Simulation summary

silver metaborate (AgBO2) (C2/c, monoclinic) / HSE06+D3 / average volume per atom 12.3 Å3/atom
LaRh4Ge2 (lanthanum rhodium germanide) (P4_2/mnm, tetragonal), (001) surface, 9.7 Å thick film / PBEsol / density of electronic states g(E) within roughly 0.2 eV on either side of the Fermi level 0.963 states/eV per atom
Fe3Co2Pt intermetallic (P-3m1, trigonal) / PBEsol / elastic constant C44 28.80 GPa / maximum site-projected spin moment 2.793 μB
Hf6Si2P (P-62m, hexagonal) / HSE06 / theoretical electronic band gap 0.00 eV
Cd2SnGeAs4 (I-42m, tetragonal), (100) surface, 11.8 Å thick film / PBEsol / IP 4.98 eV
Ra2SrPtO6 (radium strontium platinum oxide) (Fm-3m, cubic), (110) surface, 9.1 Å thick film / HSE06 / electron work function 5.03 eV
CoNi5S8 (cobalt nickel sulfide) (I-4m2, tetragonal) / PBEsol+DMFT / largest paramagnetic-state d-shell local moment at long times 0.253 μB / largest instantaneous d-electron local moment 1.545 μB
CoPdNi2 (I-4m2), (100) surface, 3.6 Å film / PBEsol / theoretical electronic band gap 0.00 eV